Simulation summary

At the hybrid DFT (HSE06) level, Mo$_4$C$_3$ in No. 166 shows a density of states within about 0.2 eV of the Fermi energy of 0.355 states/eV per atom.
According to MS-PBEl, Ba2SrAlO in P4/mmm (on the lattice of Ba2SrInO) has a density of states within about 0.2 eV of the Fermi energy of 0.688 states/eV per atom.
According to DFT (r2SCAN), MnP-type ruthenium monophosphide has a density of states within about 0.2 eV of the Fermi energy of 0.522 states/eV per atom.
According to MS-PBEl, HfRh$_5$ in No. 65 (under biaxial strain of +1.5% in the (100) plane) has a density of states within about 0.2 eV of the Fermi energy of 1.052 states/eV per atom.
According to DFT (r2SCAN), MoRh4 in I4/mmm (remark: doubtful) has a density of states within about 0.2 eV of the Fermi energy of 1.058 states/eV per atom.
At the MS2 level, LaGa$_2$ in No. 191 (uniaxially strained by +1% along [1$\bar{1}$00]) shows a density of states within about 0.2 eV of the Fermi energy of 0.526 states/eV per atom, an average v$_F$ of 4.835 10⁵ m/s, an E(ε) − E(0) of 1.043 meV atom⁻¹ and a σ (uniaxial, tension positive) of 1.444 GPa.
At the DFT (r2SCAN) level, In$_3$Al$_2$Sb$_3$P$_2$ in No. 12 (remark: doubtful) shows a density of states within about 0.2 eV of the Fermi energy of 0.310 states/eV per atom.
At the MVS level, NiPd$_2$Fe in No. 123 (under biaxial strain of +1% in the (001) plane) shows a density of states within about 0.2 eV of the Fermi energy of 0.599 states/eV per atom, an average v$_F$ of 3.549 10⁵ m/s, a spin polarization ratio near the Fermi energy of -60.48 % and a largest atomic spin magnetic moment of 3.422 Bohr magnetons.
At the DFT (PBEsol) level, Nb$_2$C$_3$ in No. 63 shows a density of states within about 0.2 eV of the Fermi energy of 0.327 states/eV per atom.
According to DFT (PBEsol), Fe$_2$Pt$_5$Ni$_2$Si in No. 123 (remark: doubtful) has a density of states within about 0.2 eV of the Fermi energy of 1.743 states/eV per atom and a spin polarization ratio near the Fermi energy of -11.50 %.
At the MS0 level, Zr$_4$N$_5$ in No. 87 ((001) biaxial strain, ε$_∥$ = +1.6%, ε$_⊥$ = 0) shows a density of states within about 0.2 eV of the Fermi energy of 0.208 states/eV per atom.
At the hybrid DFT (HSE06) level, Mg$_3$Sc$_4$Al in No. 123 shows a density of states within about 0.2 eV of the Fermi energy of 0.608 states/eV per atom, a Voigt–Reuss–Hill shear modulus of 39.59 GPa, a Hill-averaged Young's modulus of 96.83 GPa, a C11 of 85.24 GPa, a C12 of 42.18 GPa and a C13 of 48.42 GPa.
At the LDA+SOC level, MnAg$_3$ in No. 221 (remark: not the ground state) shows a density of states within about 0.2 eV of the Fermi energy of 0.831 states/eV per atom, a largest atomic spin magnetic moment of 3.937 Bohr magnetons and a largest orbital moment magnitude on any atom of 0.007 Bohr magnetons.
At the DFT (r2SCAN) level, WAs in No. 62 (cell parameters taken from WP) shows a density of states within about 0.2 eV of the Fermi energy of 0.334 states/eV per atom, a Voigt–Reuss–Hill shear modulus of 137.3 GPa, a Hill-averaged Young's modulus of 361.8 GPa, a Poisson's ratio from the Hill-averaged bulk and shear moduli of 0.318, a longitudinal wave speed c$_L$ in a polycrystal of 5.898 km/s and a polycrystalline shear wave velocity of 3.048 km/s.
According to optB88-vdW, NiAs-type titanium monotelluride in No. 194 has a density of states within about 0.2 eV of the Fermi energy of 0.823 states/eV per atom and an average v$_F$ of 1.982 10⁵ m/s.
According to DFT (r2SCAN), HfZr2N in Immm (-0.75% biaxial strain in the (001) plane) has a density of states within about 0.2 eV of the Fermi energy of 0.483 states/eV per atom, an average v$_F$ of 4.050 10⁵ m/s, an E(ε) − E(0) of 2.348 meV atom⁻¹ and an average of the two in-plane principal stresses (tension taken as positive) of -2.684 GPa.